DFT results

We ran r²SCAN+rVV10 on SiMe3Cl adsorbed on hydroxylated α-Al2O3(0001), with 15.3 bridging OH per nm² (coverage 0.73 per nm², intact) and found that its shortest O-H···Cl hydrogen bond length, from surface H to acceptor Cl is 2.46 Å and its largest change in Si–Cl bond distance upon adsorption is 0.021 Å.